DFT results

Q: What does r2SCAN+rVV10 with HSE06 band edges give for P4/nmm AgLaOS(001) on P63/mmc MoSe2(0001), fit 2?
A: The hole barrier from AgLaOS into MoSe2 is 0.515 eV and the electron barrier from MoSe2 into AgLaOS is 1.51 eV.